How well do first-principles methods describe Li2HfO3 (C2/c)?

Formation energy
- calculated, r²SCAN+rVV10: -3.044 eV/atom
- calculated, r²SCAN0: -3.049 eV/atom
- calculated, DFT-r2SCAN: -3.007 eV/atom
- calculated, MACE-MPA-0 (machine-learned potential): -2.957 eV/atom
- calculated, DFT-HSE06: -2.872 eV/atom
- calculated, DFT-PBEsol: -2.913 eV/atom
- calculated, the RPA on formation and cohesion (on r²SCAN's orbitals): -3.02 eV/atom
- calculated, DFT-PBE: -2.767 eV/atom
- lab: -1774 kJ/mol, or -3.0644 eV/atom (formation enthalpy, monoclinic, 298 K)